Computed values

YCrB4 (Pbam) by r2SCAN → C11 516 GPa, C12 64.1 GPa, C13 68.3 GPa, C22 513 GPa, C23 73.5 GPa, C33 401 GPa
Pb2B2O5 (P1, triclinic) by r2SCAN → C24 4.8 GPa, C25 0.7 GPa, C26 -8.2 GPa, C34 5.3 GPa, C35 23.0 GPa, C36 -4.2 GPa
SrHfSi2O7 (P21/c) by r2SCAN → C44 98.6 GPa, C55 43.8 GPa, C66 58.4 GPa, C15 -10.5 GPa, C25 -5.1 GPa, C35 2.7 GPa
CuSi (Immm) by r2SCAN → C11 283 GPa, C12 80.1 GPa, C13 77.4 GPa, C22 164 GPa, C23 89.0 GPa, C33 204 GPa
Fe2GeO5 (P-1) by r2SCAN+U → C11 262 GPa, C12 80.3 GPa, C13 98.4 GPa, C22 240 GPa, C23 93.1 GPa, C33 254 GPa
Pd2ZnAl6 (C2/m, monoclinic) by r2SCAN → C11 196 GPa, C12 94.3 GPa, C13 79.6 GPa, C22 182 GPa, C23 91.6 GPa, C33 181 GPa
Sc5Rh2 (C2/c, monoclinic) by r2SCAN → C44 32.9 GPa, C55 34.3 GPa, C66 15.2 GPa, C15 0.9 GPa, C25 -2.6 GPa, C35 3.5 GPa
Y2Pt2Ga (C2/c) by r2SCAN → C11 189 GPa, C12 92.3 GPa, C13 84.4 GPa, C22 162 GPa, C23 97.2 GPa, C33 145 GPa